Within DFT-r2SCAN, Ho5Ni2In4 (Pbam) is found to have a cell volume per atom of 23 Å³/atom.
InCrSnF₆ (P3m1) was studied in r2SCAN+U+rVV10, where its electron density-of-states effective mass equals 1.5 m_0, its CB effective density of states at 300 K equals 4.4e+19 cm^-3, its energy distance to the next-lowest conduction band with the same spin orientation equals 0.31 eV, its energy of the opposite-spin conduction band minimum above the CBM equals 0.85 eV, its hole mass equals 8.6 m_0 and its mh* (DOS) equals 7.4 m_0.
Within DFT-r2SCAN, La2Cu2SnSi (P-6m2) (remark: metallic, and in good metals electrons carry most of the heat) is found to have a B/G ratio of 2.02, a longitudinal elastic wave velocity (vl) of 4.44 km s⁻¹, a transverse acoustic velocity of 2.42 km s⁻¹, a mean sound speed of 2.70 km s⁻¹, a θD of 281 K and a minimum lattice thermal conductivity of 0.63 W/(m·K).
Within r2SCAN+rVV10, C₁₉H₁₈N₂ (P1̄) is found to have an average Bader charge of C of 0.10 e, an average Bader charge of H of 0.04 e and an average Bader charge of N of -1.29 e.
Within DFT-r2SCAN, MnAl₂ (I4₁/amd) is found to have a formation enthalpy of -0.2 eV per atom.
HoErAg₂Se₄ (Cmm2) was studied in DFT-r2SCAN, where its minimum Ag–Se interatomic distance equals 2.70 Å, its minimum Er–Se interatomic distance equals 2.83 Å and its minimum Ho–Se interatomic distance equals 2.84 Å.
MnV₃O₈ (C2) was studied in r2SCAN+U, where its spacing between the uppermost valence band and the next one of like spin equals 1.22 eV.
Within DFT-r2SCAN, SrCa₂Ag₉ (R3̄m) is found to have a ħω_p of 4.32 eV, a root-mean-square Fermi velocity of 6.62 ×10⁵ m/s, a resistivity–mean free path product (ρλ) of 19.1 ×10⁻¹⁶ Ω m², a lowest Drude plasma frequency of 4.13 eV, a plasma frequency along the direction where it is highest of 4.67 eV and a ρ0λ along the best axis of 17.6 ×10⁻¹⁶ Ω m².
La2Ni3Sn5 (Ibam) was studied in DFT-r2SCAN, where its electronic density of states at the Fermi level N(EF) equals 0.35 per eV per atom.
Y₂PdZn₁₆ (R3m) was studied in DFT-r2SCAN, where its hyperbolic bandwidth equals 0.00 eV and its mean imaginary dielectric constant ε₂ due to interband transitions at wavelengths of 800 to 2500 nm equals 51.
Within DFT-HSE06, LaIn₃Te₄ (R3̄m) is found to have a computed band gap of 0.0 eV.
Within DFT-r2SCAN, Ca₂Sn₃ (Cmce) is found to have a DOS at EF with SOC of 0.43 per eV per atom.
Tl3Dy3HfS8 (R-3m) was studied in r2SCAN+rVV10, where its formation enthalpy equals -1.7 eV per atom.
Ca4ScHf3As8 (R-3m) was studied in DFT-r2SCAN, where its spectral position of the reflectivity minimum equals 400 nm and its reflectance at the dip equals 25 %.
Within DFT-HSE06, MnFeF₅·2H₂O (Imma) is found to have a computed Eg (direct) of 2.58 eV.
Within DFT-r2SCAN, VNiAl (Cmcm) is found to have a modulus of rigidity (G) of 76.3 GPa, a tensile modulus of 197 GPa, a Poisson's ratio of 0.29, a density ρ of 6.07 g/cm³, a bulk modulus B of 156 GPa and an A^U of 2.4.